Simulation summary

formula; case; method; remark; contact hyperfine parameter for O-17 [MHz]; ¹⁷O hyperfine coupling A_xx (smallest-magnitude principal value) [MHz]; intermediate-magnitude ¹⁷O A-tensor principal component [MHz]; ¹⁷O hyperfine coupling A_zz (largest-magnitude principal value) [MHz]
amorphous In-Ga mixed oxide with a molar In-to-Ga ratio of 1:1; "O atom (neighbours Ga at 1.86 Å (which has 4 O), Ga at 1.93 Å (4 O), In at 2.15 Å (5 O); 2.95 Å from the defect) at an O vacancy with one H 3.2 Å away (charge 0; as H on metal; the missing O was bonded to 1 In and 2 Ga; the metals nearest to the vacant site are In at 1.6 Å, Ga at 2.0 Å, Ga at 2.7 Å, Ga at 3.5 Å and In at 3.7 Å)"; LAK on r2SCAN geometries; "not checked against measurements; a learned potential made the glass; this form is never the stable one in HSE06"; -47.6; -36.6; -36.7; -69.5
amorphous multicomponent oxide with In, Ga and Zn cations in a mole ratio of 1:2:1; "O atom (neighbours Ga at 1.89 Å (which has 4 O), In at 2.23 Å (4 O), In at 2.26 Å (5 O), In at 2.46 Å (5 O); 3.45 Å from the defect) at an O vacancy holding one H (charge 0; as H on metal; the missing O was bonded to 2 In and 1 Ga; nearest metals Ga at 2.0 Å, In at 2.1 Å, In at 2.2 Å, In at 3.2 Å and Zn at 3.3 Å)"; LAK on r2SCAN geometries; "not checked against measurements; a learned potential made the glass; it may ionize in a larger cell; this form is never the stable one in HSE06"; -177; -162; -163; -208